DFT results

formula & symmetry & method & bulk elastic modulus [GPa] \\
\hline
orthorhombic KFeO₂ & Pbca & r²SCAN+U & 58 \\
double perovskite Bi₂NiMnO₆ & P2₁/c & r²SCAN+U & 142 \\
monoclinic Cs₆K₄Pd₃Pt₂C₁₀ & C2/m & DFT-r2SCAN & 35 \\
triclinic Sm₂B₄O₉ & P-1 & DFT-r2SCAN & 159 \\
cubic LaY₃BiTe₃ & Pm-3m & DFT-r2SCAN & 62 \\
orthorhombic LiCa₂NiN₂ & Pmmm & DFT-r2SCAN & 88 \\
monoclinic Hf₅TiN₅ & C2/m & DFT-r2SCAN & 247 \\
rhombohedral Mg₂Zr₄Pt₄Sn₅ & R3m & DFT-r2SCAN & 109 \\
MoON & P-6m2 & DFT-r2SCAN & 253 \\
tetragonal Rb₂PdSnTe₄ & I4/mcm & r²SCAN+rVV10 & 21 \\
monoclinic NiPtS₂Cl₂ & P2/m & r²SCAN+rVV10 & 36 \\
rhombohedral Co₃BeSi₄ & R-3m & DFT-r2SCAN & 202 \\